Simulation summary

formula & space group & system & functional & remark & ΔH_f [eV/atom] \\
\hline
SnCoIrSc & F-43m & - & PET-OMat-S (machine-learned potential) & - & -0.55 \\
MoZrSi2C4 & P3m1 & P3m1 chemical order, 10% hetero-pairs & HSE06 & doubtful: it includes the strain energy of another functional's geometry & 0.10 \\